{"compound": "Co2Ni7PtPd2", "space_group": "I4mm, #107", "method": "r²SCAN", "net moment [μB/atom]": 0.86}
{"compound": "TiHf2NbO8", "space_group": "Cmmm, #65", "method": "HSE06", "net moment [μB/atom]": 0.08}
{"compound": "SrCoAsO6", "space_group": "P312, #149", "system": "(11-20) surface, d_slab = 4.9 Å", "method": "PBEsol+SOC", "net moment [μB/atom]": 0.22}
{"compound": "PdNi", "space_group": "C2/m, #12", "system": "(0 0 1) surface, d_slab = 4.3 Å", "method": "r²SCAN", "net moment [μB/atom]": 0.57}